an O vacancy in amorphous In-Ga-Zn oxide (In:Ga:Zn = 5:1:6), 162-atom sample no. 6 by HISS (remark: a learned potential made the glass; not checked against measurements) => long-range migration barrier from the deepest site (charge +2) 1.13 eV
oxygen vacancy in amorphous In–Ga–O (In:Ga = 3:1), 180-atom cell, configuration 1 by HSE06 (relaxed in HSE06) (remark: a learned potential made the glass; not checked against measurements) => long-range migration barrier from the deepest site (charge +2) 1.28 eV
hydrogen interstitial defect in a-In-Zn-O, In/Zn = 2/1, 168-atom cell, configuration 2 by HSE06 hybrid DFT (remark: a learned potential made the glass; the activation energy is too high, to judge by measurements) => long-range migration barrier from the deepest site (charge +1) 1.36 eV
missing oxygen atom in a low-density amorphous InGaZnO$_{4}$ network of 5.53 g/cm³, 168-atom cell, configuration 6 by HSE06 hybrid DFT (remark: a learned potential made the glass; not checked against measurements) => long-range migration barrier from the deepest site (charge +2) 1.33 eV
oxygen vacancy (V_O) in amorphous indium gallium zinc oxide with In:Ga:Zn = 1:3:6, 154-atom cell, configuration 6 by r2SCAN meta-GGA (remark: a learned potential made the glass; not checked against measurements; corrected for the glass's own relaxation) => long-range migration barrier from the deepest site (charge +2) 1.40 eV
oxygen vacancy in amorphous Ga–Zn–O (Ga:Zn = 1:5), 150-atom cell, configuration 5 by HSE06 hybrid DFT (remark: a learned potential made the glass; not checked against measurements) => long-range migration barrier from the deepest site (charge +2) 1.53 eV
interstitial H in amorphous In-Ga-Zn oxide (In:Ga:Zn = 1:4:1), 174-atom sample no. 4 by HSE06 hybrid DFT (remark: a learned potential made the glass; the activation energy is too high, to judge by measurements) => long-range migration barrier from the deepest site (charge +1) 1.60 eV
an O vacancy in amorphous In-Ga-Zn oxide (In:Ga:Zn = 1:1:4), 156-atom sample no. 4 by HISS (remark: a learned potential made the glass; not checked against measurements) => long-range migration barrier from the deepest site (charge +2) 1.84 eV
interstitial H in amorphous In2O3, 180-atom sample no. 1 by r2SCAN meta-GGA (remark: a learned potential made the glass; the activation energy is too high, to judge by measurements) => long-range migration barrier from the deepest site (charge +1) 1.21 eV
an O vacancy in amorphous In-Ga-Zn oxide (In:Ga:Zn = 4:1:1), mean over samples by HSE06 hybrid DFT (remark: a learned potential made the glass; not checked against measurements) => long-range migration barrier from the deepest site (charge +2) 1.39 eV
oxygen vacancy in amorphous In–Ga–O (In:Ga = 1:1), 180-atom cell, configuration 4 by HSE06 hybrid DFT (remark: a learned potential made the glass; not checked against measurements; corrected for the glass's own relaxation) => long-range migration barrier from the deepest site (charge +2) 1.68 eV
hydrogen interstitial defect in amorphous In-Ga-Zn oxide of metal composition In:Ga:Zn = 3:1:1, 168-atom cell, configuration 2 by DD-PBE0 (remark: a learned potential made the glass; the activation energy is too high, to judge by measurements; the highest saddle's energy is only estimated) => long-range migration barrier from the deepest site (charge +1) 1.47 eV
hydrogen interstitial defect in a-In-Zn-O, In/Zn = 1/1, 162-atom cell, configuration 7 by HISS (remark: a learned potential made the glass; the activation energy is too high, to judge by measurements) => long-range migration barrier from the deepest site (charge +1) 1.24 eV
hydrogen interstitial defect in amorphous In-Ga-Zn oxide of metal composition In:Ga:Zn = 2:1:1, 171-atom cell, configuration 4 by HSE06 hybrid DFT (remark: a learned potential made the glass; the activation energy is too high, to judge by measurements) => long-range migration barrier from the deepest site (charge +1) 1.14 eV
oxygen vacancy in amorphous In–Ga–O (In:Ga = 1:2), averaged across samples by HSE06 hybrid DFT (remark: a learned potential made the glass; not checked against measurements) => long-range migration barrier from the deepest site (charge +2) 1.55 eV
oxygen vacancy in amorphous Ga–Zn–O (Ga:Zn = 5:1), 174-atom cell, configuration 2 by r2SCAN meta-GGA (remark: a learned potential made the glass; not checked against measurements) => long-range migration barrier from the deepest site (charge +2) 1.62 eV
an O vacancy in amorphous In-Ga-Zn oxide (In:Ga:Zn = 2:3:1), 174-atom sample no. 4 by HSE06 (relaxed in HSE06) (remark: a learned potential made the glass; not checked against measurements; corrected for the glass's own relaxation) => long-range migration barrier from the deepest site (charge +2) 1.22 eV
interstitial H in amorphous Ga2O3, 180-atom sample no. 8 by DD-PBE0 (remark: a learned potential made the glass; the activation energy is too high, to judge by measurements) => long-range migration barrier from the deepest site (charge +1) 1.34 eV
oxygen vacancy (V_O) in amorphous indium gallium zinc oxide with In:Ga:Zn = 10:1:1, 177-atom cell, configuration 7 by r2SCAN meta-GGA (remark: a learned potential made the glass; not checked against measurements; the highest saddle's energy is only estimated; corrected for the glass's own relaxation) => long-range migration barrier from the deepest site (charge +2) 1.15 eV
hydrogen interstitial defect in amorphous In-Ga-Zn oxide of metal composition In:Ga:Zn = 1:3:2, 168-atom cell, configuration 5 by r2SCAN meta-GGA (remark: a learned potential made the glass; the activation energy is too high, to judge by measurements) => long-range migration barrier from the deepest site (charge +1) 1.48 eV
hydrogen interstitial defect in amorphous In-Ga-Zn oxide of metal composition In:Ga:Zn = 1:2:1, averaged across samples by HISS (remark: a learned potential made the glass; the activation energy is too high, to judge by measurements) => long-range migration barrier from the deepest site (charge +1) 1.42 eV
hydrogen interstitial defect in amorphous In-Sn-Zn oxide of metal composition In:Sn:Zn = 3:1:2, 145-atom cell, configuration 1 by r2SCAN meta-GGA (remark: a learned potential made the glass; the activation energy is too high, to judge by measurements) => long-range migration barrier from the deepest site (charge +1) 1.21 eV
interstitial H in amorphous In-Ga-Zn oxide (In:Ga:Zn = 1:1:2), 162-atom sample no. 8 by r2SCAN meta-GGA (remark: a learned potential made the glass; the activation energy is too high, to judge by measurements) => long-range migration barrier from the deepest site (charge +1) 1.07 eV
interstitial H in amorphous In-Ga oxide (In:Ga = 1:5), mean over samples by r2SCAN meta-GGA (remark: a learned potential made the glass; the activation energy is too high, to judge by measurements) => long-range migration barrier from the deepest site (charge +1) 1.43 eV